DFT results

vacancy-compensated N-doped Hf₀.₅Zr₀.₅O₂ (monoclinic, P21/c) with 3.12% N on anion sites and 1.56% vacancies on O sites, on a (001) polar-phase template at +2% epitaxial strain, in its own energetically favored orientation, one Hf₁₆Zr₁₆O₆₁N₂ quasirandom configuration | r²SCAN (remark: not checked against measurements) | ⟨ε^S⟩, static relative permittivity 18.8 | static relative permittivity perpendicular to the film, strain fixed, long and twofold axes in-plane 20.8 | ε∞ (mean) 4.76 | smallest principal component of the clamped static dielectric tensor 16.3 | median principal value of the static relative permittivity tensor, constant strain 19.4 | maximum principal value of the clamped static dielectric tensor (constant strain) 20.9
P21/c monoclinic phase of ZrO₂ with Sr dopants at 3.12% of cation sites and charge-neutralizing O vacancies at 1.56% of sites, on a (111) polar-phase template at +2% epitaxial strain, in its own energetically favored orientation, one Zr₃₁SrO₆₃ quasirandom configuration | r2SCAN+rVV10 (remark: not checked against measurements) | ⟨ε^S⟩, static relative permittivity 21.3 | out-of-plane static dielectric constant (constant strain, long axis ~55° and twofold axis ~55° from the film normal, normal inside the obtuse angle) 22.3 | ε∞ (mean) 4.97 | smallest principal component of the clamped static dielectric tensor 18.3 | median principal value of the static relative permittivity tensor, constant strain 22.3 | maximum principal value of the clamped static dielectric tensor (constant strain) 23.1
monoclinic (P21/c) HfO2 with La on 6.25% of the cation sites and compensating vacancies on 1.56% of the O sites, clamped to the polar phase's (001) plane at +3% biaxial strain, in its own lowest orientation, one quasi-random Hf30La2O63 cell | DFT-LDA (remark: not checked against measurements) | ⟨ε^S⟩, static relative permittivity 18.7 | static relative permittivity perpendicular to the film, strain fixed, long and twofold axes in-plane 20.8 | ε∞ (mean) 4.94 | smallest principal component of the clamped static dielectric tensor 16.0 | median principal value of the static relative permittivity tensor, constant strain 19.1 | maximum principal value of the clamped static dielectric tensor (constant strain) 20.9
monoclinic (P21/c) HfO2 with Ca on 3.12% of the cation sites and Nb on 6.25% of the cation sites, stress-free, one quasi-random Hf29Nb2CaO64 cell | r²SCAN | ⟨ε^S⟩, static relative permittivity 18.6 | smallest principal component of the clamped static dielectric tensor 15.1 | median principal value of the static relative permittivity tensor, constant strain 19.5 | maximum principal value of the clamped static dielectric tensor (constant strain) 21.4
tetragonal P42/nmc ZrO₂ with Sb substituting 12.5% of the cation sites and charge-compensating vacancies on 3.12% of the O sites, zero pressure, one Zr₂₈Sb₄O₆₂ SQS | DFT-LDA (remark: the same calculation in r2SCAN+rVV10 missed its lab check; the tetragonal cell is distorted, and is tetragonal only on average) | ⟨ε^S⟩, static relative permittivity 37.8 | smallest principal component of the clamped static dielectric tensor 26.4 | median principal value of the static relative permittivity tensor, constant strain 41.6 | maximum principal value of the clamped static dielectric tensor (constant strain) 45.4
silicon and cerium co-doped ZrO₂, monoclinic P21/c polymorph, 6.25% and 6.25% of cation sites respectively, zero pressure, one Zr₂₈Si₂Ce₂O₆₄ SQS | HSE (remark: the monoclinic phase is strongly distorted) | ⟨ε^S⟩, static relative permittivity 19.5 | smallest principal component of the clamped static dielectric tensor 17.1 | median principal value of the static relative permittivity tensor, constant strain 19.5 | maximum principal value of the clamped static dielectric tensor (constant strain) 21.9
polar orthorhombic (Pca2_1) ZrO₂, Y on 3.12% of cation sites, Sc on 3.12% of cation sites, compensating O vacancies on 1.56% of O sites, zero pressure, one Zr₃₀YScO₆₃ SQS | r2SCAN+rVV10 | ⟨ε^S⟩, static relative permittivity 24.8 | εaa(0) at fixed strain, a being the long axis 21.0 | static dielectric constant along b at fixed strain 26.1 | polar-axis (c) static dielectric constant, strain-clamped 27.2
polar o-HfO₂ with 18.8% of the cations replaced by In and 4.69% of the O sites left vacant as compensation, zero pressure, one Hf₂₆In₆O₆₁ SQS | r²SCAN (remark: the polar phase is strongly distorted) | ⟨ε^S⟩, static relative permittivity 23.2 | εaa(0) at fixed strain, a being the long axis 20.4 | static dielectric constant along b at fixed strain 23.3 | polar-axis (c) static dielectric constant, strain-clamped 25.8
P21/c monoclinic phase of ZrO₂ with In dopants at 6.25% of cation sites and charge-neutralizing O vacancies at 1.56% of sites, zero pressure, one Zr₃₀In₂O₆₃ SQS | GGA-PBEsol | ⟨ε^S⟩, static relative permittivity 20.3 | smallest principal component of the clamped static dielectric tensor 16.7 | median principal value of the static relative permittivity tensor, constant strain 21.2 | maximum principal value of the clamped static dielectric tensor (constant strain) 22.9
monoclinic (P21/c) HfO2 with La on 6.25% of the cation sites and Mo on 3.12% of the cation sites, stress-free, one quasi-random Hf29La2MoO64 cell | r²SCAN | ⟨ε^S⟩, static relative permittivity 19.8 | smallest principal component of the clamped static dielectric tensor 15.8 | median principal value of the static relative permittivity tensor, constant strain 20.5 | maximum principal value of the clamped static dielectric tensor (constant strain) 23.2
polar orthorhombic (Pca21) ZrO2 with Ga on 6.25% of the cation sites and compensating vacancies on 1.56% of the O sites, (001) film at -3% biaxial strain, one quasi-random Zr30Ga2O63 cell | GGA-PBEsol (remark: not checked against measurements) | ⟨ε^S⟩, static relative permittivity 27.3 | film k value (static, out-of-plane, fixed strain) 35.2 | ε∞ (mean) 5.47 | εaa(0) at fixed strain, a being the long axis 21.0 | static dielectric constant along b at fixed strain 25.6 | polar-axis (c) static dielectric constant, strain-clamped 35.2
polar orthorhombic (Pca21) Hf₀.₅Zr₀.₅O₂, (111) film, εxx = εyy = +3%, single SQS cell (Hf₁₆Zr₁₆O₆₄) | DFT-LDA (remark: not checked against measurements) | ⟨ε^S⟩, static relative permittivity 27.0 | film k value (static, out-of-plane, fixed strain) 25.2 | ε∞ (mean) 5.32 | εaa(0) at fixed strain, a being the long axis 22.1 | static dielectric constant along b at fixed strain 29.6 | polar-axis (c) static dielectric constant, strain-clamped 29.2
m-phase ZrO₂ (P21/c), uncompensated V_O site fraction 1.56%, Zr₃₂O₆₃ periodic cell, no epitaxial constraint, relaxed lattice | DFT-LDA (remark: not checked against measurements) | ⟨ε^S⟩, static relative permittivity 19.6 | ε∞ (mean) 5.54 | smallest principal component of the clamped static dielectric tensor 15.8 | median principal value of the static relative permittivity tensor, constant strain 20.5 | maximum principal value of the clamped static dielectric tensor (constant strain) 22.5
m-HfO₂ (space group P21/c) with substitutional Y at 12.5% of cation sites and F at 6.25% of anion sites, zero pressure, one Hf₂₈Y₄O₆₀F₄ SQS | HSE | ⟨ε^S⟩, static relative permittivity 16.3 | smallest principal component of the clamped static dielectric tensor 14.2 | median principal value of the static relative permittivity tensor, constant strain 16.9 | maximum principal value of the clamped static dielectric tensor (constant strain) 17.8
t-phase ZrO₂ (space group P42/nmc) with 3.12 cation% Ge, zero pressure, one Zr₃₁GeO₆₄ SQS | HSE (remark: the same calculation in r2SCAN+rVV10 missed its lab check) | ⟨ε^S⟩, static relative permittivity 45.1 | smallest principal component of the clamped static dielectric tensor 19.1 | median principal value of the static relative permittivity tensor, constant strain 58.2 | maximum principal value of the clamped static dielectric tensor (constant strain) 58.2
rutile-type TiO₂ with 1 Hf substituted for Ti per 8 formula units, monodomain P1 film, (101) orientation, epitaxially clamped to SnO₂, axes of the rutile aristotype, constant-strain response at 0 K | GGA-PBEsol (remark: the same calculation in r2SCAN+rVV10 missed its lab check; for one orientation of the dopants; the cell is polar, so this may be a frozen ferroelectric's response; undoped rutile TiO2 comes out much too soft) | isotropic average of the static dielectric tensor 99.5 | out-of-plane static dielectric constant 126 | a-axis static dielectric constant 68.2 | static permittivity εb 66.8 | zero-frequency relative permittivity for E ∥ c 163
tetragonal (P42/nmc) Hf₀.₅Zr₀.₅O₂ co-doped with 6.25 at.% Al and 6.25 at.% Ta (cation basis), on a (001) polar-phase template at +2% epitaxial strain, in its own energetically favored orientation, one Hf₁₄Zr₁₄Al₂Ta₂O₆₄ quasirandom configuration | GGA-PBEsol (remark: the same calculation in r2SCAN+rVV10 missed its lab check; the tetragonal cell is distorted, and is tetragonal only on average) | ⟨ε^S⟩, static relative permittivity 25.9 | out-of-plane static permittivity at fixed strain, fourfold axis in plane 30.2 | smallest principal component of the clamped static dielectric tensor 18.1 | median principal value of the static relative permittivity tensor, constant strain 26.9 | maximum principal value of the clamped static dielectric tensor (constant strain) 32.8
polar o-Hf₀.₅Zr₀.₅O₂ with 3.12% of the cations replaced by Ba and 1.56% of the O sites left vacant as compensation, zero pressure, one Zr₁₆Hf₁₅BaO₆₃ SQS | DFT-LDA | ⟨ε^S⟩, static relative permittivity 23.2 | εaa(0) at fixed strain, a being the long axis 20.6 | static dielectric constant along b at fixed strain 24.6 | polar-axis (c) static dielectric constant, strain-clamped 24.3
yttrium–cerium co-doped tetragonal Hf₀.₅Zr₀.₅O₂ (P42/nmc), on 6.25% and 3.12% of cation sites respectively, with 1.56% of O sites vacant as compensation, zero pressure, one Zr₁₅Hf₁₄Y₂CeO₆₃ SQS | r2SCAN+rVV10 (remark: this method missed its lab check) | ⟨ε^S⟩, static relative permittivity 42.9 | smallest principal component of the clamped static dielectric tensor 22.0 | median principal value of the static relative permittivity tensor, constant strain 45.4 | maximum principal value of the clamped static dielectric tensor (constant strain) 61.4
perovskite CaTiO₃ with 1 Ca replaced by La and 1 O by N in a supercell of 8 formula units, 0 K clamped monodomain response, lowest-energy atomic arrangement found, zero-stress geometry in P1, axes apc ≤ bpc ≤ cpc | r2SCAN+rVV10 with PBEsol's Born charges and ε∞ (remark: this method missed its lab check; functionals disagree on how polar it is; the cell is polar, so this may be a frozen ferroelectric's response; r2SCAN+rVV10 overestimates undoped CaTiO3's permittivity) | isotropic average of the static dielectric tensor 223 | a-axis static dielectric constant 152 | static permittivity εb 195 | zero-frequency relative permittivity for E ∥ c 321
rocksalt MgO with 6 Mg replaced by Be in a supercell of 16 formula units, 0 K clamped monodomain response, lowest-energy atomic arrangement found, zero-stress geometry in P1, axes apc ≤ bpc ≤ cpc | DFT-LDA (remark: the same calculation in r2SCAN+rVV10 missed its lab check; the rock-salt cell is probably only metastable; the rock-salt cell is far from its ideal form; r2SCAN+rVV10 misses the rise in permittivity seen in real (Be,Mg)O films) | isotropic average of the static dielectric tensor 10.2 | a-axis static dielectric constant 7.55 | static permittivity εb 6.72 | zero-frequency relative permittivity for E ∥ c 16.4
scandium-doped monoclinic HfO₂, S.G. P21/c, 6.25% cation-site doping, O-site vacancies 1.56% compensating and 1.56% uncompensated, zero pressure, one Hf₃₀Sc₂O₆₂ SQS | r²SCAN (remark: not checked against measurements) | ⟨ε^S⟩, static relative permittivity 17.6 | ε∞ (mean) 4.69 | smallest principal component of the clamped static dielectric tensor 14.8 | median principal value of the static relative permittivity tensor, constant strain 18.2 | maximum principal value of the clamped static dielectric tensor (constant strain) 19.7
Sc-substituted SrTiO₃ perovskite (2 Sc replacing Ti, 1 O vacancy, 4-f.u. cell), T = 0 K, single domain, strain fixed at the zero-stress geometry, most favorable configuration found, SG Cm, pseudocubic a ≤ b ≤ c | GGA-PBEsol (remark: the same calculation in r2SCAN+rVV10 missed its lab check; omits the quantum motion that keeps real SrTiO3 non-polar) | isotropic average of the static dielectric tensor 29.8 | a-axis static dielectric constant 31.9 | static permittivity εb 24.6 | zero-frequency relative permittivity for E ∥ c 33.0
polar o-Hf₀.₅Zr₀.₅O₂ co-doped on the cation sublattice with Gd (12.5%) and Ta (12.5%), zero pressure, one Hf₁₂Zr₁₂Gd₄Ta₄O₆₄ SQS | HSE | ⟨ε^S⟩, static relative permittivity 25.3 | εaa(0) at fixed strain, a being the long axis 21.0 | static dielectric constant along b at fixed strain 27.6 | polar-axis (c) static dielectric constant, strain-clamped 27.2
Pca2₁ ZrO₂ with 6.25% Ce on the cation sites, zero pressure, one Zr₃₀Ce₂O₆₄ SQS | r²SCAN | ⟨ε^S⟩, static relative permittivity 27.2 | εaa(0) at fixed strain, a being the long axis 22.8 | static dielectric constant along b at fixed strain 29.1 | polar-axis (c) static dielectric constant, strain-clamped 29.7
m-ZrO₂ (space group P21/c) with substitutional Y at 3.12% of cation sites and F at 1.56% of anion sites, zero pressure, one Zr₃₁YO₆₃F SQS | HSE | ⟨ε^S⟩, static relative permittivity 19.1 | smallest principal component of the clamped static dielectric tensor 16.1 | median principal value of the static relative permittivity tensor, constant strain 19.8 | maximum principal value of the clamped static dielectric tensor (constant strain) 21.3
ZrO₂:Gd,Ti (P21/c monoclinic), Gd on 12.5% and Ti on 6.25% of cation sites, compensating vacancies on 3.12% of O sites, zero pressure, one Zr₂₆Gd₄Ti₂O₆₂ SQS | r²SCAN | ⟨ε^S⟩, static relative permittivity 22.8 | smallest principal component of the clamped static dielectric tensor 17.2 | median principal value of the static relative permittivity tensor, constant strain 22.1 | maximum principal value of the clamped static dielectric tensor (constant strain) 29.1
rutile TiO₂ with 2 Al_Ti and 1 V_O per 16-f.u. cell, lowest arrangement found, (101) film strained 50% of the way to the lattice of RuO2, space group P1, the ideal rutile cell's axes, single domain at 0 K and fixed strain | r2SCAN+rVV10 with PBEsol's Born charges and ε∞ (remark: this method missed its lab check; the rutile cell can't hold a distortion that may lower it; a very soft mode makes the permittivity uncertain normal to the film; for one orientation of the dopants; the cell is polar, so this may be a frozen ferroelectric's response; undoped rutile TiO2 comes out much too soft) | isotropic average of the static dielectric tensor 233 | out-of-plane static dielectric constant 412 | a-axis static dielectric constant 88.1 | static permittivity εb 81.6 | zero-frequency relative permittivity for E ∥ c 530
TiO₂ (rutile), (001) film at +1% biaxial strain, space group I212121, the ideal rutile cell's axes a ≤ b, single domain at 0 K and fixed strain | r2SCAN+rVV10 with PBEsol's Born charges and ε∞ (remark: this method missed its lab check; its symmetry isn't settled; undoped rutile TiO2 comes out much too soft) | isotropic average of the static dielectric tensor 288 | out-of-plane static dielectric constant 407 | a-axis static dielectric constant 228 | static permittivity εb 228 | zero-frequency relative permittivity for E ∥ c 407
P21/c monoclinic phase of HfO₂ with Al dopants at 12.5% of cation sites and charge-neutralizing O vacancies at 3.12% of sites, on a (111) polar-phase template at +2% epitaxial strain, in its own energetically favored orientation, one Hf₂₈Al₄O₆₂ quasirandom configuration | DFT-LDA (remark: not checked against measurements; the monoclinic phase is strongly distorted) | ⟨ε^S⟩, static relative permittivity 25.5 | strain-clamped static permittivity along the film normal, long axis at ~55° and twofold axis at ~55° to the normal, normal within its acute angle 18.7 | ε∞ (mean) 4.71 | smallest principal component of the clamped static dielectric tensor 16.2 | median principal value of the static relative permittivity tensor, constant strain 21.8 | maximum principal value of the clamped static dielectric tensor (constant strain) 38.5
polar o-Hf₀.₅Zr₀.₅O₂ with 3.12% of the cations replaced by Be and 1.56% of the O sites left vacant as compensation, (001) film, εxx = εyy = 0%, single SQS cell (Zr₁₆Hf₁₅BeO₆₃) | r²SCAN (remark: not checked against measurements) | ⟨ε^S⟩, static relative permittivity 23.3 | film k value (static, out-of-plane, fixed strain) 24.9 | ε∞ (mean) 4.78 | εaa(0) at fixed strain, a being the long axis 19.9 | static dielectric constant along b at fixed strain 25.1 | polar-axis (c) static dielectric constant, strain-clamped 24.9
monoclinic (P21/c) ZrO2 with Ga on 3.12% of the cation sites and F on 1.56% of the anion sites, stress-free, one quasi-random Zr31GaO63F cell | GGA-PBEsol | ⟨ε^S⟩, static relative permittivity 20.3 | smallest principal component of the clamped static dielectric tensor 16.8 | median principal value of the static relative permittivity tensor, constant strain 21.3 | maximum principal value of the clamped static dielectric tensor (constant strain) 22.8